Simulation summary

DFT-r2SCAN predicts that Sr2MgGa4Sn3 [P-4m2] has a shortest Ga–Sn distance of 2.68 Å, a shortest Mg–Ga distance of 2.80 Å and a shortest Sr–Ga distance of 3.60 Å.
r2SCAN+rVV10 shifted to the HSE06 gap predicts that NaGdCl4 [P-1] has an absorption threshold for vertical transitions at α = 1 μm⁻¹ of 5.92 eV, a calculated absorption onset energy minus bandgap of 0.16 eV, an absorption threshold for vertical transitions at α = 10 μm⁻¹ of 6.08 eV, a direct absorption coefficient at 589 nm of 0.00 per μm and an ideal PCE at 0.5 μm absorber thickness (direct transitions only) of 0.0 %.
r2SCAN+rVV10 predicts that KCuThSeS2 [Cmcm] has a principal component of the electric field gradient at the potassium site of 0.60 ×10²¹ V/m², a K quadrupolar asymmetry parameter η_Q of 0.01, a modulus of the potassium nuclear quadrupole coupling e²Qq/h of 0.871 MHz, a highest zero-field quadrupole resonance frequency of the K nuclei of 0.435 MHz, a principal component of the electric field gradient at the copper site of -1.22 ×10²¹ V/m² and a Cu quadrupolar asymmetry parameter η_Q of 0.57.
DFT-r2SCAN predicts that Ag8TiSe6 [Pmn21] has an electron effective mass along b of 0.27 m₀, an electron effective mass along a of 0.28 m₀ and an effective mass of electrons along the crystallographic c axis of 0.29 m₀.
r2SCAN+rVV10 gives C10H20O2Si [P-1] a principal component of the electric field gradient at the silicon site of -4.76 ×10²¹ V/m² and a Si quadrupolar asymmetry parameter η_Q of 0.72.
DFT-r2SCAN predicts that Fe2Co2NiIrAl2 [P-4m2] has a worst-axis resistivity scaling figure of merit ρ_0 × λ of 15.9 ×10⁻¹⁶ Ω m² and a spin polarization of the current of 91 %.
DFT-r2SCAN predicts that GdAg2Zn3 [P6/mmm] has an imaginary dielectric function ε_2 (interband only) at 3 eV of 11 and an imaginary dielectric function ε_2 (interband only) at 5 eV of 7.0.
DFT-r2SCAN predicts that Ba2Rh2Zn [Immm] has a shortest Rh–Zn distance of 2.55 Å and a shortest Ba–Rh distance of 3.24 Å.
r2SCAN+rVV10 predicts that trigonal cesium antimony chloride [P-3m1] has a second-order elastic constant C11 of 24.7 GPa, a second-order elastic constant C12 of 9.4 GPa, a second-order elastic constant C13 of 10.2 GPa, a second-order elastic constant C33 of 32.7 GPa, a second-order elastic constant C44 of 8.9 GPa and a second-order elastic constant C14 of 0.7 GPa.
DFT-r2SCAN predicts that Ca2YPd3 [Cmmm] has an atomic volume of 21.6 Å3/atom.
DFT-r2SCAN gives Ag3Cu3P2S8 [P1] a splitting of the top two valence bands of 0.22 eV.
r2SCAN+U+rVV10 predicts that Cs4Mn3Cl10 [I4/mmm] has a modulus of rigidity of 11.7 GPa, a tensile modulus of 31.1 GPa, a Poisson coefficient of 0.33, a crystallographic density D_x of 3.62 g/cm³, a K of 30.1 GPa and an elastic anisotropy (universal index) of 1.9.
r2SCAN+rVV10 gives C14H34B18CoOS4 [P1] an average QTAIM charge of Co of 0.52 e, an average QTAIM charge of H of -0.26 e, an average QTAIM charge of B of 0.79 e, an average QTAIM charge of C of -0.44 e, an average QTAIM charge of O of -1.41 e and an average QTAIM charge of S of 0.36 e.
DFT-r2SCAN predicts that Ce2Cu2O2TeSe [P4mm] has a formation enthalpy of -2.09 eV/atom.
DFT-r2SCAN predicts that LaRhPtIn2 [P4/nmm] has a width of the hyperbolic region of 0.00 eV and an average imaginary part of the interband relative permittivity (800–2500 nm) of 40.
r2SCAN+rVV10 predicts that ordered Zr0.5Ti0.5S2 [P-3m1] has a principal component of the electric field gradient at the zirconium site of -2.32 ×10²¹ V/m², a Zr quadrupolar asymmetry parameter η_Q of 0.00, a modulus of the zirconium nuclear quadrupole coupling e²Qq/h of 9.85 MHz, a highest zero-field quadrupole resonance frequency of the Zr nuclei of 2.96 MHz, a principal component of the electric field gradient at the titanium site of -0.66 ×10²¹ V/m² and a Ti quadrupolar asymmetry parameter η_Q of 0.00.
DFT-r2SCAN gives Y2UPuO8 [Pmmm] an atomic volume of 12.6 Å3/atom.
DFT-r2SCAN gives antiperovskite Fe3SnN [Pm-3m] a shortest Fe–N distance of 1.96 Å and a shortest Fe–Sn distance of 2.77 Å.
DFT-r2SCAN gives Tm3Ni6Si2 [Im-3m] a bare conduction-electron plasma energy E_p of 1.59 eV, an energy of the lowest-lying plasmon of 15.94 eV, a plasmonic FOM (−Re ε/Im ε) at 633 nm of 0.44, a solar-weighted absorptance of an optically thick sample of 40 %, a daylight transmittance of a 10 nm film of 20 % and an average imaginary part of the interband relative permittivity (800–2500 nm) of 43.
r2SCAN+rVV10 predicts that Cm2(C2O4)3·6H2O [P-1] has a shortest H–O distance of 0.97 Å, a shortest C–O distance of 1.25 Å and a d_NN(Cm–O) of 2.43 Å.
DFT-r2SCAN predicts that TaPd5Al2 [I4/mmm] has a modulus of rigidity of 74.6 GPa, a tensile modulus of 199 GPa, a Poisson coefficient of 0.33, a crystallographic density D_x of 10.8 g/cm³, a K of 197 GPa and an elastic anisotropy (universal index) of 1.0.
DFT-r2SCAN predicts that Ni5Zn3 [Cmmm] has a plasma energy ħω_p of 4.48 eV, a Fermi-surface rms average of v_F of 3.72 ×10⁵ m/s, a ρλ of 11.0 ×10⁻¹⁶ Ω m², a lowest free-carrier plasma energy of 3.99 eV, a max. plasma freq. of 5.07 eV and a resistivity × MFP along the best axis of 9.09 ×10⁻¹⁶ Ω m².
DFT-r2SCAN gives MgCo2Sn4 [R-3m] a formation enthalpy of 0.02 eV/atom.
DFT-r2SCAN predicts that Pa2N2Po [I4/mmm] has an average QTAIM charge of Pa of 2.16 e, an average QTAIM charge of N of -1.63 e and an average QTAIM charge of Po of -1.07 e.